DFT results

periclase (MgO), substitutional S impurity at the O site, electrically neutral, 1x10^20 defects/cc by r²SCAN + T-matrix and Boltzmann transport (remark: this method missed its lab check) → lattice thermal conductivity at 300 K (with only the defect's mass change) 51.1 W/(m K), lattice thermal conductivity at 300 K (with only the defect's force-constant change) 42.2 W/(m K)
O DB with two Hf back bonds near the amorphous HfO2/monolayer WSe2 interface, 1.2 Å from interface 2 on the amorphous HfO2 side by HISS (remark: one site in one model; one charge is only metastable; the same calculation in HSE06 missed its lab check) → transition level above valence band of monolayer WSe2 (+1/-1) -0.31 eV, transition level above valence band of monolayer WSe2 (0/-1) -0.64 eV